DFT results

| Crystal | System | Functional | Pt partial atomic charge (IAO) [e] | IAO charge on the Cl ligand [e] | IAO group charge averaged over the hydroxide ligands [e] | IAO charge on the water ligand [e] | IAO charge on the most positive H [e] |
|---|---|---|---|---|---|---|---|
| [PtCl(OH)2(H2O)]− in water | square planar, singlet | ωB97M-V/SMD//B3LYP-D4 with no outer waters | 0.75 | -0.66 | -0.63 | 0.17 | 0.440 |